1. N5NbTi2Zr2 (R3m, no. 160), neutral Nb antisite on the Zr site (site 2 of 2), 40-atom supercell, elemental reference states: r²SCAN E_f 1.25 eV
2. In7Pd3 (Im-3m, no. 229), Au-on-Pd substitution, 1 out of 12: r²SCAN (remark: doubtful) DOS within ~0.4 eV of E_F 0.206 states/eV per atom
3. Sc3Ru2IrAl3 (P-62m): r²SCAN formation energy from the elements -0.75 eV atom⁻¹
4. GaInSSe (P3m1, no. 156), 2D form, 4 layers thick: r2SCAN+D3(BJ) hole effective mass (harmonic mean over directions) 2.901 m0
5. Bi2PoSe2 (R3m), sheet, 1 layer: rVV10 (remark: doubtful) ionization potential (IP) 6.03 eV
6. C4MoTi3 (R-3m, no. 166), (11-20)-oriented surface, film thickness 7.6 Å: HSE06 DOS within ~0.2 eV of E_F 0.252 states/eV per atom
7. AlInN2 (P4/mmm, no. 123): HSE12 (remark: doubtful: it includes the strain energy of another functional's geometry) E_mix (ref. InN and AlN, both Fm-3m) 315.6 meV/atom
8. Pb7STe6 (P-1), neutral Pb vacancy (site 1 of 4), 28-atom cell, from the pure elements: rev-vdW-DF2 (remark: doubtful: it includes the strain energy of another functional's geometry) E_f 2.16 eV
9. MnFe2Co2 (P-1): GGA-PBEsol mean atomic volume 10.9 Å³ per atom
10. AlAu2CuTe4 (I-42m, no. 121), Ag-on-Cu substitution, 1 out of 4: r²SCAN substitution energy 0.23 eV
11. HfZr3Se12 (Cm): HSE06+D3 mean nearest-neighbour (NN) distance of hafnium for a coordination number of 8 2.748 angstrom, mean nearest-neighbour (NN) distance of zirconium for a coordination number of 8 2.766 angstrom
12. Hf3N8TiZr4 (R-3m, no. 166), S-on-N substitution (next to 3 Hf and 3 Zr), 1 out of 16: GGA-PBEsol substitution energy 2.93 eV
13. Si2TiZr2 (P4/mbm, no. 127): r2SCAN+SOC DOS within ~0.4 eV of E_F 0.812 states/eV per atom
14. Ga4In3N8Sc (Pm, no. 6), C-on-N substitution (site 8 of 8), 1 out of 16: HSE06 computed largest energy gap near the Fermi level 1.772 eV, computed energy gap between occupied and unoccupied states 0.000 eV
15. Te2Ti6Zn (P-62m, no. 189), (10-10)-oriented surface, film thickness 18.3 Å: r²SCAN DOS within ~0.2 eV of E_F 0.953 states/eV per atom
16. MgZnLa2Sn2 (Immm): r2SCAN+SOC mean atomic volume 27.6 Å³ per atom